DFT results

| crystal | symmetry | system | method | remark | result |
|---|---|---|---|---|---|
| Ag13Te | No. 63 | - | r2SCAN+rVV10 | - | elongation of the Wulff shape 1; flatness of the equilibrium crystal habit 2.4; area fraction of the dominant facet family in the Wulff shape 53 %; Wulff-averaged surface energy 0.74 J/m2; ΔE_f (5 nm particle) 0.118 eV per atom; sphericity of the Wulff shape 0.80 |
| AgZn23O24 | No. 12 | (101)-oriented surface | DFT-r2SCAN | - | valence band maximum below the vacuum level 5.05 eV |
| Ti2TcFe | R-3m | (11-20) surface | DFT-r2SCAN | - | work function φ 4.52 eV |
| WSiO5 | No. 15 | - | r2SCAN+rVV10 | - | elongation of the Wulff shape 1.97; flatness of the equilibrium crystal habit 1.05; area fraction of the dominant facet family in the Wulff shape 38 %; Wulff-averaged surface energy 0.88 J/m2; ΔE_f (5 nm particle) -2.489 eV per atom; sphericity of the Wulff shape 0.86 |
| BaLa2Cu2O7 | No. 139 | - | DFT-r2SCAN | - | first-stage gravimetric O2 release capacity 1.5 % |
| CaMgS2 | No. 141 | - | DFT-r2SCAN | - | calculated energy band gap 3.32 eV |
| K2PdSnSe4 | No. 140 | (110)-oriented surface | DFT-r2SCAN | - | surface energy 0.24 J/m2 |
| CoNi4Sb4Te | No. 63 | (010)-oriented surface | DFT-r2SCAN | - | DFT-r2SCAN adsorption energy of atomic hydrogen -0.29 eV; DFT-r2SCAN adsorption energy of atomic sulfur -0.49 eV; hydrogen adsorption energy minus sulfur adsorption energy with the r2SCAN meta-GGA functional 0.20 eV |
| Y2O2(SO4) | C2/c | - | DFT-r2SCAN | - | enthalpy of formation -2.95 eV per atom |
| AgBeAlTe3 | No. 9 | - | r2SCAN+rVV10 | - | enthalpy of formation -0.39 eV per atom |
| Bi7Ta3O18 | No. 12 | - | DFT-r2SCAN | - | energy to create one oxygen vacancy on a crystal facet 3.98 eV |
| Mg9Zn2As4Te5 | No. 119 | (101)-oriented surface | r2SCAN+rVV10 | may be polar | surface energy 0.56 J/m2 |
| HgTa2O6 | No. 60 | neutral O vacancy defect, O-rich | DFT-r2SCAN | - | formation energy 3.20 eV |
| Ti2CuAuSi2 | No. 31 | (110)-oriented surface | DFT-r2SCAN | - | surface energy 1.81 J/m2 |
| KBa2HfTaO7 | No. 129 | - | DFT-r2SCAN | - | enthalpy of formation -3.25 eV per atom |
| NiPd2Te2 | P21/m | - | DFT-r2SCAN | - | volume per atom 18.8 Å³ per atom |
| Eu3(BO3)2 | No. 15 | (20-1)-oriented surface | DFT-r2SCAN | - | surface energy 0.62 J/m2 |
| K6BaTh6F30 | No. 148 | - | DFT-r2SCAN | - | volume per atom 16.3 Å³ per atom |
| Sr5NiPd2Zn2 | Pnma | - | DFT-r2SCAN | - | enthalpy of formation -0.35 eV per atom |
| Co5Pt4 | I4/mmm | neutral Pt vacancy | DFT-r2SCAN | - | net moment change per monovacancy (ΔM_vac) -0.03 μ_B |
| Sr2Bi2Se5 | No. 164 | - | r2SCAN+rVV10 | - | crystal density 6.13 g/cm³; E_compound − E_competing phases 35 meV per atom; cohesive energy 3.76 eV per atom |
| FeRu2OsGeSi3 | No. 4 | - | DFT-r2SCAN | - | crystal density 9.58 g/cm³; E_compound − E_competing phases 78 meV per atom; cohesive energy 5.78 eV per atom; N(E_F) 0.07 per eV per atom |
| Na2CaSiO4 | No. 198 | (100)-oriented surface | DFT-r2SCAN | perhaps lowered by a distortion | surface energy 0.71 J/m2 |
| CdGeO3 perovskite | Pnma | (100) surface | DFT-r2SCAN | - | surface energy 1.07 J/m2 |